[r²SCAN+SOC] IrPd3Cu4 (space group P4/mmm), on the lattice of IrPd3Zn4: theoretical Eg = 0.0 eV
[r²SCAN+D3(BJ)-ATM] wurtzite magnesium telluride, +4.5% shear strain between [11-20] and [1-100]: theoretical Eg = 3.1 eV [lab value: unstrained MgTe (β, wurtzite, P63mc): band gap 3.49 eV (direct)]
[r2SCAN] Ga2 In1 Na1 S4 (space group I4/m): theoretical Eg = 1.4 eV
[HISS] As4 In5 P1 (space group R3m): theoretical Eg = 0.8 eV
[GW (G0W0@HSE06)] NaMoTl2F6 (space group Fm-3m): theoretical Eg = 4.1 eV
[r2SCAN] Al2 As3 Ga1 In1 P1 (space group Pm): theoretical Eg = 1.5 eV
[WC] lead metaniobate (PbNb2O6) (space group C2/m): theoretical Eg = 2.6 eV
[HSE06] Hf1 S1 Se1 (space group P-3m1): theoretical Eg = 1.4 eV
[DD-r²SCANH] Be7 Cd1 S5 Se3 (space group P3m1), +1.5% biaxial strain in the (0001) plane, other dimensions held: theoretical Eg = 3.6 eV
[mTASK] MgHF (space group I212121): theoretical Eg = 9.6 eV
[AM05] Cu1 Ta5 (space group Cmmm): theoretical Eg = 0.0 eV
[HSE06] Al1 Cu2 In1 Se4 (space group I-4): theoretical Eg = 1.5 eV
[HSE12s] As1 Te2 Tl1 (space group R3m): theoretical Eg = 0.3 eV [lab value: As1 Te2 Tl1 (amorphous): optical gap 0.62 eV (300 K)]
[PBEsol] tin selenide (SnSe) (space group P21/m), at 1.5 GPa: theoretical Eg = 0.0 eV [lab value: SnSe (Pnma) at ambient pressure: band gap 0.9 eV (approximate)]
[N12] MgCd2O3 (space group Immm): theoretical Eg = 0.6 eV
[M05-2X] beta-Y2Si2O7 (space group C2/m), +0.75% biaxial strain in the (100) plane: theoretical Eg = 9.6 eV